Formula & Space group & Functional & Mean distance from Cl to its 2 nearest neighbours [Å] \\
\hline
orthorhombic ordered Cd0.5Hg0.5ZnPBr0.25Cl0.75 & Fmm2 & PBEsol & 2.579 \\